Simulation summary

At the rev-vdW-DF2 level, the S_Si defect 5.0 Å beneath the Ni/Si-terminated (010) surface of NiSi (lattice parameters b < a < c) shows a height h of S above the top atoms of the bare surface of -4.97 Å, a Δr(S) relative to the lattice site of 0.06 Å, a d_min(S–Ni) of 2.21 Å, a Bader effective charge of S of -0.55 e and a largest atomic displacement in the host lattice of 0.08 Å.
According to rev-vdW-DF2, S in place of one Co atom in the top plane of the Co/Si-terminated CoSi2(110) surface (S relaxes off the site) has a height h of S above the top atoms of the bare surface of 1.43 Å, a Δr(S) relative to the lattice site of 2.01 Å, a d_min(S–Si) of 2.22 Å, a Bader effective charge of S of -1.13 e and a largest atomic displacement in the host lattice of 0.23 Å.